First-principles data

According to HSE06 hybrid DFT, the Mg$_{2}$CdZn$_{2}$Se$_{5}$ (11$\bar{2}$0) surface (R3m) (4.1-Å-thick slab) has a specific surface energy of 0.30 J/m2. At the HSE06 hybrid DFT level, the Ni$_{3}$Cu$_{2}$Ga (11$\bar{2}$0) surface (P$\bar{3}$m1) (7.9-Å-thick slab) (remark: doubtful: it includes the strain energy of another functional's geometry) shows a specific surface energy of 1.71 J/m2. According to MACE-MPA-0 (machine-learned potential), the (001) surface of RuAl2 (I4/mmm) (12.6 Å film) has a specific surface energy of 1.58 J/m2. At the r2SCAN meta-GGA level, the LaAgInGa (110) surface (F$\bar{4}$3m) (10.0-Å-thick slab) shows a specific surface energy of 0.72 J/m2. At the DFT-LDA level, the K$_{2}$HgTe$_{2}$ (010) surface (C2/m) (3.5-Å-thick slab) (remark: doubtful: it includes the strain energy of another functional's geometry) shows a specific surface energy of 0.18 J/m2. At the DFT-LDA level, the Ni$_{3}$InBi (11$\bar{2}$0) surface (P$\bar{6}$m2) (4.3-Å-thick slab) (remark: doubtful: it includes the strain energy of another functional's geometry) shows a specific surface energy of 0.97 J/m2. At the HSEsol level, the Sc$_{3}$PtGa$_{5}$ (10$\bar{1}$0) surface (P$\bar{6}$2m) (5.7-Å-thick slab) (remark: doubtful: it includes the strain energy of another functional's geometry) shows a specific surface energy of 1.83 J/m2. At the DFT-LDA level, the BaNiGe (100) surface (Pnma) (11.7-Å-thick slab) (remark: doubtful: it includes the strain energy of another functional's geometry) shows a specific surface energy of 0.76 J/m2. At the GGA-PBEsol level, the AuAgCuIn (11$\bar{2}$0) surface (P3m1) (6.0-Å-thick slab) shows a specific surface energy of 0.81 J/m2. At the HSE06 hybrid DFT level, the Co$_{2}$PdNi (11$\bar{2}$0) surface (P$\bar{6}$m2) (6.4-Å-thick slab) (remark: doubtful: it includes the strain energy of another functional's geometry) shows a specific surface energy of 1.32 J/m2. At the HSE06 hybrid DFT level, the RuCuZn$_{2}$ (11$\bar{2}$0) surface (R$\bar{3}$m) (13.4-Å-thick slab) (remark: doubtful: it includes the strain energy of another functional's geometry) shows a specific surface energy of 1.58 J/m2. According to HSE06 hybrid DFT, the SrZn (001) surface (Pnma) (6.2-Å-thick slab) (remark: doubtful: it includes the strain energy of another functional's geometry) has a specific surface energy of 0.51 J/m2.